* rhombohedral LiF$_{3}$ [R$\bar{3}$m]: DD-r²SCANH calculated minimum direct band gap 7.285 eV
* monoclinic Mo$_{3}$S$_{3}$Se$_{2}$Te [Cm], +0.75% biaxial strain parallel to (001): r2SCAN calculated minimum direct band gap 1.347 eV
* HgSc2Se2Te2 [C2], +1.5% biaxial strain in the (001) plane: HSE06 calculated minimum direct band gap 2.106 eV
* rhombohedral Ca$_{3}$SiO$_{5}$ [R3m]: M06-2X calculated minimum direct band gap 7.071 eV
* monoclinic ZnGa$_{2}$SeS$_{3}$ [Cm]: PBEsol calculated minimum direct band gap 1.568 eV
* tetragonal Ag$_{2}$SeI$_{4}$ [I4/m]: PBEsol calculated minimum direct band gap 1.444 eV
* tetragonal BaPbO3 [I4/mcm], +2% biaxial strain in the (100) plane, other dimensions held: r²SCAN+rVV10 calculated minimum direct band gap 0.156 eV
* monoclinic SnBrI$_{3}$ [P2$_{1}$], 4 GPa: optB88-vdW calculated minimum direct band gap 0.941 eV
* tetragonal ordered Cs$_{0.5}$Rb$_{0.5}$LiTe [P4mm]: vdW-DF-cx calculated minimum direct band gap 2.399 eV
* trigonal AlB$_{2}$N$_{3}$ [P3m1], 1.5 GPa: AM05 calculated minimum direct band gap 3.997 eV
* orthorhombic AlBP$_{2}$ [Pmn2$_{1}$], under uniaxial strain of +1.5% in the [100] direction: HSE06 calculated minimum direct band gap 1.369 eV
* Ca2SnF8 [C2/m], +2.25% shear strain between [010] and [001]: HSE06 calculated minimum direct band gap 7.080 eV